Calculated properties

When the (10-10) surface of Mg3Y2Cu (space group P63/mmc) (10.2 Å film) is calculated with r2SCAN, the near-Fermi-level density of states (DOS, window half-width ≈ 0.2 eV) is 0.838 states/eV per atom.
We ran HSEsol on a (11-20) film of PtAg3 (about 8 Å thick ({110} on the underlying cubic axes), with Au for the outermost Ag) (remark: doubtful) and found that its near-Fermi-level density of states (DOS, window half-width ≈ 0.2 eV) is 0.269 states/eV per atom.
We ran PBEsol on Nb$_2$Mo (space group I4/mmm, no. 139) and found that its near-Fermi-level density of states (DOS, window half-width ≈ 0.2 eV) is 0.878 states/eV per atom and its Fermi-surface average of v$_F$ is 5.536 10⁵ m/s.
We ran vdW-DF2 on the C1b MnRhSb(110) surface (film thickness 6.4 Å) and found that its near-Fermi-level density of states (DOS, window half-width ≈ 0.2 eV) is 0.972 states/eV per atom and its max. atomic spin moment m$_s$ is 3.731 μB.
We ran PBEsol on the Ta$_8$Ni(110) surface (space group I4/mmm, no. 139) (film thickness 13.5 Å) and found that its near-Fermi-level density of states (DOS, window half-width ≈ 0.2 eV) is 1.077 states/eV per atom.
We ran r2SCAN on the Y$_4$CoPd(001) surface (space group C2/c, no. 15) (film thickness 5.1 Å) and found that its near-Fermi-level density of states (DOS, window half-width ≈ 0.2 eV) is 0.814 states/eV per atom.
We ran BLYP on the Sr$_2$AlO$_4$(001) surface (space group I4/mmm, no. 139) (film thickness 12.4 Å) and found that its near-Fermi-level density of states (DOS, window half-width ≈ 0.2 eV) is 1.079 states/eV per atom.
We ran r2SCAN on the (110) surface of WCr8 (space group I4/mmm) (18.2 Å film) and found that its near-Fermi-level density of states (DOS, window half-width ≈ 0.2 eV) is 0.754 states/eV per atom.
We ran PBEsol on the CeCoGe$_3$(100) surface (space group I4mm, no. 107) (film thickness 10.6 Å) (remark: doubtful) and found that its near-Fermi-level density of states (DOS, window half-width ≈ 0.2 eV) is 1.523 states/eV per atom.
When the Ba$_3$Mg$_2$(101) surface (space group P4/mmm, no. 123) (film thickness 16.8 Å) is calculated with PBEsol, the near-Fermi-level density of states (DOS, window half-width ≈ 0.2 eV) is 1.230 states/eV per atom.
We ran LDA on the (0001) surface of Ru2Co (space group P-3m1) (18.9 Å film) and found that its near-Fermi-level density of states (DOS, window half-width ≈ 0.2 eV) is 1.440 states/eV per atom, its spin polarization P close to the Fermi level is -1.31 % and its max. atomic spin moment m$_s$ is 0.649 μB.
When the Ti$_2$CoIn(100) surface (space group C2/m, no. 12) (film thickness 12.3 Å) is calculated with HSEsol, the near-Fermi-level density of states (DOS, window half-width ≈ 0.2 eV) is 0.506 states/eV per atom.
When Ca$_3$Pd$_4$Bi$_2$ (space group C2/m, no. 12) is calculated with EV93, the near-Fermi-level density of states (DOS, window half-width ≈ 0.2 eV) is 0.319 states/eV per atom.
We ran optB88-vdW on the (010) surface of Nb2Mo3Si10 (space group Fmmm) (8.0 Å film) and found that its near-Fermi-level density of states (DOS, window half-width ≈ 0.2 eV) is 0.471 states/eV per atom.
When RuCo$_4$Ni$_3$ (space group Pmm2, no. 25) is calculated with r2SCAN, the near-Fermi-level density of states (DOS, window half-width ≈ 0.2 eV) is 0.951 states/eV per atom, the spin polarization P close to the Fermi level is -52.22 % and the max. atomic spin moment m$_s$ is 2.030 μB.
We ran HISS on a (001) film of LaPtGa2 (about 9 Å thick (on the ordered crystal's own axes), with Sn for the outermost Ga) and found that its near-Fermi-level density of states (DOS, window half-width ≈ 0.2 eV) is 0.581 states/eV per atom.
We ran GAM on the Mg$_4$CuIn(100) surface (space group C2/c, no. 15) (film thickness 7.6 Å) and found that its near-Fermi-level density of states (DOS, window half-width ≈ 0.2 eV) is 0.541 states/eV per atom.
We ran mTASK on an atomically thin sheet of WReSe$_4$ (space group Pmmn, no. 59) (1-layer) and found that its near-Fermi-level density of states (DOS, window half-width ≈ 0.2 eV) is 0.404 states/eV per atom.
When the IrTe$_5$(010) surface (space group C2/m, no. 12) (film thickness 8.1 Å) is calculated with r2SCAN, the near-Fermi-level density of states (DOS, window half-width ≈ 0.2 eV) is 0.576 states/eV per atom.
When the YbPd$_2$Si(010) surface (space group Pnma, no. 62) (film thickness 6.9 Å) is calculated with optPBE-vdW, the near-Fermi-level density of states (DOS, window half-width ≈ 0.2 eV) is 0.702 states/eV per atom.
When a (110) film of ScNi (about 9 Å thick, with Pd for the outermost Ni) is calculated with BEEF-vdW, the near-Fermi-level density of states (DOS, window half-width ≈ 0.2 eV) is 0.705 states/eV per atom.
We ran HISS on the TaRhP(001) surface (space group Pnma, no. 62) (film thickness 3.6 Å) and found that its near-Fermi-level density of states (DOS, window half-width ≈ 0.2 eV) is 0.521 states/eV per atom.
When an atomically thin sheet of Ag$_2$CrBr$_6$ (space group R$\bar{3}$, no. 148) (1-layer) is calculated with rev-vdW-DF2, the near-Fermi-level density of states (DOS, window half-width ≈ 0.2 eV) is 0.942 states/eV per atom, the spin polarization P close to the Fermi level is 36.47 % and the max. atomic spin moment m$_s$ is 2.843 μB.
We ran PBEsol on the HfPdAu$_2$(001) surface (space group Pmmn, no. 59) (film thickness 15.0 Å) and found that its near-Fermi-level density of states (DOS, window half-width ≈ 0.2 eV) is 0.549 states/eV per atom.
When the TaNbN(010) surface (space group P2$_1$/m, no. 11) (film thickness 7.7 Å) is calculated with TM, the near-Fermi-level density of states (DOS, window half-width ≈ 0.2 eV) is 0.639 states/eV per atom.
When the Rh$_2$NiZn$_3$(10$\bar{1}$0) surface (space group P$\bar{3}$m1, no. 164) (film thickness 3.6 Å) is calculated with PBEsol, the near-Fermi-level density of states (DOS, window half-width ≈ 0.2 eV) is 1.468 states/eV per atom.
We ran r2SCAN+D3(BJ)-ATM+SOC on the BaGaSbF(100) surface (space group P4/nmm, no. 129) (film thickness 7.2 Å) (remark: doubtful) and found that its near-Fermi-level density of states (DOS, window half-width ≈ 0.2 eV) is 0.221 states/eV per atom.
When the (110) surface of PdNi2Zn3 (space group P4/mmm) (3.9 Å film) is calculated with HSE06 (remark: doubtful), the near-Fermi-level density of states (DOS, window half-width ≈ 0.2 eV) is 0.263 states/eV per atom.
When the Nb$_3$WMo$_2$(010) surface (space group Cm, no. 8) (film thickness 8.0 Å) is calculated with HSE06, the near-Fermi-level density of states (DOS, window half-width ≈ 0.2 eV) is 0.768 states/eV per atom.
We ran r2SCAN on the Co$_2$PtNi$_2$(001) surface (space group C2/m, no. 12) (film thickness 12.1 Å) and found that its near-Fermi-level density of states (DOS, window half-width ≈ 0.2 eV) is 0.920 states/eV per atom, its spin polarization P close to the Fermi level is -69.23 % and its max. atomic spin moment m$_s$ is 2.144 μB.
When the Pd$_6$AuSb$_2$(010) surface (space group C2/m, no. 12) (film thickness 4.1 Å) is calculated with HSE06, the near-Fermi-level density of states (DOS, window half-width ≈ 0.2 eV) is 0.424 states/eV per atom.
We ran r2SCAN on the (100) surface of Sb4SeTe5 (space group Imm2) (8.7 Å film) and found that its near-Fermi-level density of states (DOS, window half-width ≈ 0.2 eV) is 0.361 states/eV per atom.